DFT results

1. Al-doped Si (3×10¹⁶ cm⁻³) under a strain of −0.25%: VASP (r2SCAN) binding energy 43.3 meV, rms radius 2.60 nm, freeze-out temperature 128 K